We ran DD-PBE0 on O_i in a-InGaZnO4 (quench rate 3 K/ps) (at a site where it rests at charge 0 as a peroxide ion, with O bonded to Ga at 1.98 Å, In at 2.13 Å, and O bonded to Zn at 2.01 Å, In at 2.23 Å, Fermi level at the conduction band minimum, against ½O2) (remark: a learned potential made the glass; not checked against measurements, and a related check on crystals missed; one site in one model) and found that its charged-state formation energy (q = 0) is 1.29 eV and its charged-state formation energy (q = -2) is -1.44 eV.
We ran r2SCAN+rVV10//rev-vdW-DF2 on AlO_ads on molybdenum (110) (remark: the same calculation in rev-vdW-DF2 missed its lab check) and found that its energy of formation from Al(s), H2O(g) and H2(g) is -2.06 eV.
When CH2C(CH)C(CH2)O adsorbed on Ru(10-11) is calculated with optB88-vdW//rev-vdW-DF2 (remark: the same calculation in rev-vdW-DF2 missed its lab check), the formation energy w.r.t. CH4(g) + H2O(g) + H2(g) is 3.82 eV.
We ran r2SCAN+rVV10//rev-vdW-DF2 on CH3N(CH)CH2CN(CH3)CH3 adsorbed on Co(0001) (remark: the same calculation in rev-vdW-DF2 missed its lab check) and found that its formation energy w.r.t. CH4(g) + NH3(g) + H2(g) is 6.79 eV.
We ran RPBE//rev-vdW-DF2 on CCHC on CH3C-precovered Rh(111) (4.0 CH3C/nm²) (slab cell with a surface area of 1.01 nm²) (remark: the same calculation in rev-vdW-DF2 missed its lab check on clean surfaces) and found that its E_form using CH4 gas and H2 gas as references is 5.11 eV and its shift in adsorption energy vs. the clean surface (positive if weaker) is 0.21 eV.
When O_i in a-In-Ga-Zn-O (In:Ga:Zn = 1:4:1) (at a site where it rests at charge 0 as a peroxide ion, with O bonded to Ga at 2.03 Å, Ga at 2.10 Å, and O bonded to Zn at 2.03 Å, In at 2.17 Å, In at 2.25 Å, Fermi level at the conduction band minimum, against ½O2) is calculated with HSE06 (remark: a learned potential made the glass; not checked against measurements, and a related check on crystals missed; one site in one model), the charged-state formation energy (q = 0) is 0.91 eV and the charged-state formation energy (q = -2) is -2.05 eV.
We ran DD-PBE0 on N_O in amorphous In-Ga-Zn-O (In:Ga:Zn = 1:2:1) (O site, originally CN = 3 with r(O–Ga) = 1.82, 1.85, 2.09 Å, EC − EF = 0, w.r.t. ½N2 and ½O2) (remark: a learned potential made the glass; not checked against measurements, and a related check on crystals missed; a single hole may be bound too weakly; one site in one model; includes a lasting rearrangement of the glass) and found that its charged-state formation energy (q = 0) is 4.38 eV.
When CH3C(C)C adsorbed on Ir(111) is calculated with optB88-vdW//rev-vdW-DF2 (remark: the same calculation in rev-vdW-DF2 missed its lab check), the E_form using CH4 gas and H2 gas as references is 4.24 eV.
When a Ga vacancy near the interface of Al2O3 on GaN(0001) (4.2 Å into the GaN from interface 2, the N face, (000-1), of GaN against Al2O3, at a site bonded to 4 N, Fermi level at the VBM of GaN, against α-Ga) is calculated with r²SCAN (remark: one site in one model; the defect moves or rebonds away from this site; includes a wider rearrangement of the stack; not converged with the cell's size; not checked against measurements), the ΔHf (q = +3) is 6.51 eV and the ΔHf (q = +2) is 7.19 eV.
We ran HISS on interstitial H near the Si3N4/Al0.25Ga0.75N interfaces on both polar faces (3.6 Å into the Al0.25Ga0.75N from interface 1, the metal face, (0001), of Al0.25Ga0.75N against Si3N4, bonded to 1 N at charge +1, bonded to 1 Al + 2 Ga at charge -1, Fermi level at the VBM of Al0.25Ga0.75N, against H2 molecules) (remark: one site in one model; the H stays a proton, with its electrons on the stack's own atoms; not checked against measurements) and found that its ΔHf (q = 0) is 2.52 eV.
When SiH3SiHSiH3 adsorbed on the Mo-precovered (19.4 nm⁻²), Si-terminated (112) surface of tetragonal MoSi2 (slab cell with a surface area of 1.24 nm²) is calculated with optB88-vdW//rev-vdW-DF2 (remark: the same calculation in rev-vdW-DF2 missed its lab check on clean surfaces; the surface itself rearranges; a bond is so stretched that an adsorbate may be little more than its pieces; the layer rearranges into a lower form than its reference; an adsorbed state may be short-lived), the E_form using SiH4 gas and H2 gas as references is -4.70 eV and the shift in adsorption energy vs. the clean surface (positive if weaker) is -3.58 eV.
When SiIOCH(CH2N(CH3)2)(CH3) on the NiSi(111) surface terminated by both Ni and Si is calculated with r2SCAN+rVV10//rev-vdW-DF2 (remark: the same calculation in rev-vdW-DF2 missed its lab check), the formation energy (against CH4(g), NH3(g), H2O(g), SiH4(g), HI(g) and H2(g)) is 1.56 eV.
We ran rev-vdW-DF2 on CH3CH adsorbate on the silicon-terminated (111) face of TiSi2 in the C54 structure (remark: this method missed its lab check) and found that its E_form using CH4 gas and H2 gas as references is 1.49 eV.
We ran optB88-vdW//rev-vdW-DF2 on CH3CH2CH2CH adsorbed on the N/Ti-terminated TiN(100) surface (remark: the same calculation in rev-vdW-DF2 missed its lab check) and found that its E_form using CH4 gas and H2 gas as references is 3.42 eV.
When interstitial O in amorphous In-Ga-Zn oxide (In:Ga:Zn = 2:1:3) (at a site where it rests at charge 0 as a peroxide ion, with O bonded to Zn at 1.90 Å, Zn at 2.05 Å, and O bonded to Zn at 2.08 Å, Zn at 2.12 Å, In at 2.14 Å, Fermi level at the conduction band minimum, against ½O2) is calculated with HSE06 (remark: a learned potential made the glass; not checked against measurements, and a related check on crystals missed; one site in one model), the charged-state formation energy (q = 0) is 0.85 eV and the charged-state formation energy (q = -2) is -1.11 eV.
When adsorbed Mo(HCl)N on β-phase Mo2N(001) with a mixed Mo–N termination is calculated with optB88-vdW//rev-vdW-DF2 (remark: the same calculation in rev-vdW-DF2 missed its lab check; some starts fell apart, so it may be short-lived), the formation energy (reference phases: Mo(s), HCl(g), NH3(g), H2(g)) is 0.49 eV.
When the F_O defect in a-Ga-Zn-O (Ga/Zn = 1/5) (O site, d(O–Ga) = 1.80, 1.82 Å and d(O–Zn) = 1.96 Å in the pristine structure, EF = E_CBM, chemical potentials from ½F2 and ½O2) is calculated with r²SCAN (remark: a learned potential made the glass; not checked against measurements; one site in one model; the ion has left its site, so it's more like an interstitial near a neutral vacancy), the charged-state formation energy (q = -1) is 0.61 eV.
We ran r2SCAN+rVV10//rev-vdW-DF2 on Al(CH3)2Cl2 adsorbed on Al-terminated Al3Ta(110) (remark: the same calculation in rev-vdW-DF2 missed its lab check) and found that its formation energy (reference phases: Al(s), CH4(g), HCl(g), H2(g)) is -2.79 eV.
We ran r²SCAN on Cl_i in a-In-Ga-O (In:Ga = 1:1) (site with chloride when q = -1, Cl–In bond lengths 2.47 and 2.80 Å, n-type limit with EF at the CBM, vs. 1/2 Cl2) (remark: a learned potential made the glass; not checked against measurements; one site in one model; includes a lasting rearrangement of the glass) and found that its charged-state formation energy (q = -1) is -0.31 eV.
We ran r²SCAN on an O vacancy near the interface of monoclinic HfO2(001) on amorphous SiO2 (5.9 Å into the monoclinic HfO2 from interface 1, at a site bonded to 3 Hf, Fermi level at the VBM of monoclinic HfO2, against O2 molecules) (remark: one site in one model; not checked against measurements) and found that its ΔHf (q = +2) is 0.74 eV, its ΔHf (q = +1) is 3.54 eV, its ΔHf (q = 0) is 6.87 eV, its ΔHf (q = -1) is 11.44 eV and its ΔHf (q = -2) is 16.17 eV.
We ran rev-vdW-DF2 on SiI2OC(CH3)(CHC(CH3)(O)) adsorbed on Ru/Si-terminated CsCl-type RuSi(110) (remark: this method missed its lab check) and found that its formation energy relative to CH4(g), H2O(g), SiH4(g), HI(g) and H2(g) is 0.95 eV.